Calculated properties

1. free-standing (011) slab of nonpolar orthorhombic (Pbcn) Hf0.5Zr0.5O2 with 5 cation layers, pristine surface, alternating planes of hafnium and zirconium, indexed using lattice parameters 4.9, 5.7 and 5.2 Å: r2SCAN+rVV10 (remark: not checked against measurements; it may have no barrier to the lower form; only metastable; the k-mesh can miss a band edge) electron affinity (from the bulk band edge, face with the higher vacuum level) 1.75 eV, electron affinity (from the bulk band edge, face with the lower vacuum level) 1.46 eV
2. polar o-HfO2 (110) (bulk Pmn2_1, free-standing slab, 2 cation layers), indices defined for lattice constants 3.4, 5.1, 3.8 Å, nothing adsorbed: HSE06 on r2SCAN+rVV10 geometries (remark: not checked against measurements; the k-mesh can miss a band edge) electron affinity (from the bulk band edge, mean of both faces) 2.49 eV
3. free-standing ZrO2 slab (parent phase: cubic Fm-3m, orientation: (111), cation layers: 5), at -3% biaxial strain, bare, held to its symmetry: one-shot HSE06 on r2SCAN+rVV10 orbitals and geometries (remark: not checked against measurements; keeps its phase only while its symmetry is held; the k-mesh can miss a band edge) electron affinity (from the bulk band edge, mean of both faces) 3.00 eV